Calculated properties

LDA (VWN) predicts that GeSSe (P2₁/m) has an electronic density of states near the Fermi level (within about 0.2 eV) of 0.134 states/eV per atom.

HSEsol gives CdZr₄Sc (Cmmm) (remark: doubtful: it relaxed to a cell whose proportions differ from the given one's by over 8%) an electronic density of states near the Fermi level (within about 0.2 eV) of 0.560 states/eV per atom.